First-principles data

Within PBE0-D3(BJ), the gas-phase reaction BCl(OiPr)2 → BCl(OiPr) + OiPr is found to have a reactant B-O distance to the leaving group of 1.349 Å, a total bond order to the leaving ligand (Wiberg-Mayer analysis) of 1.13, a k_rel (relaxed force constant) of the bond undergoing dissociation of 633 N/m, a Σq_Bader over the atoms of the leaving ligand, reactant state of -0.78 e and an unrelaxed electronic dissociation energy of 570 kJ/mol.
the gas-phase reaction BH2(OtBu) → BH2 + OtBu was studied in PBE0-D3(BJ), where its reactant B-O distance to the leaving group equals 1.338 Å, its total bond order to the leaving ligand (Wiberg-Mayer analysis) equals 1.32, its k_rel (relaxed force constant) of the bond undergoing dissociation equals 702 N/m, its Σq_Bader over the atoms of the leaving ligand, reactant state equals -0.77 e and its unrelaxed electronic dissociation energy equals 602 kJ/mol.
the gas-phase reaction BCl2(acac) → BCl2 + acac (acac: acetylacetonato) was studied in PBE0-D3(BJ), where its reactant B-O distance to the leaving group equals 1.490 Å, its total bond order to the leaving ligand (Wiberg-Mayer analysis) equals 1.50, its Σq_Bader over the atoms of the leaving ligand, reactant state equals -0.78 e and its unrelaxed electronic dissociation energy equals 644 kJ/mol.
the gas-phase reaction B(OMe)3 → B(OMe)2 + OMe was studied in PBE0-D3(BJ), where its reactant B-O distance to the leaving group equals 1.363 Å, its total bond order to the leaving ligand (Wiberg-Mayer analysis) equals 1.07, its k_rel (relaxed force constant) of the bond undergoing dissociation equals 614 N/m, its Σq_Bader over the atoms of the leaving ligand, reactant state equals -0.79 e and its unrelaxed electronic dissociation energy equals 566 kJ/mol.
Within PBE0-D3(BJ), the gas-phase reaction BF3(OMe2) → BF3 + Me2O is found to have a reactant B-O distance to the leaving group of 1.678 Å, a total bond order to the leaving ligand (Wiberg-Mayer analysis) of 0.49, a k_rel (relaxed force constant) of the bond undergoing dissociation of 83 N/m, a Σq_Bader over the atoms of the leaving ligand, reactant state of 0.08 e and an unrelaxed electronic dissociation energy of 145 kJ/mol.
the gas-phase reaction B(NMe2)2(OiPr) → B(NMe2)2 + OiPr was studied in PBE0-D3(BJ), where its reactant B-O distance to the leaving group equals 1.386 Å, its total bond order to the leaving ligand (Wiberg-Mayer analysis) equals 1.03, its k_rel (relaxed force constant) of the bond undergoing dissociation equals 524 N/m, its Σq_Bader over the atoms of the leaving ligand, reactant state equals -0.81 e and its unrelaxed electronic dissociation energy equals 540 kJ/mol.